We ran r²SCAN ΔSCF on r²SCAN+rVV10 geometries on a surface Ir atom (bonded to 9 Ir, and to Cl of the adsorbate; 1.2 Å below the adsorbate-free surface's top heavy atom) beside intact adsorbed AlMeCl2 on (2×2)-O_fcc/Ir(111) at θ_O = 0.25 (coverage 0.98 per nm²) (remark: its lab check passed, but had no case like this; at best metastable, as a reacted form is lower) and found that its BE(Ir 4f7/2) relative to the Fermi edge with single-line experimental calibration is 60.44 eV, its Ir 4f7/2 core-level shift with respect to the substrate line is -0.37 eV, its initial-state contribution to the Ir 4f7/2 core-level shift relative to the substrate peak is -0.42 eV and its final-state (screening) contribution to the Ir 4f7/2 binding energy shift from the substrate line is 0.05 eV.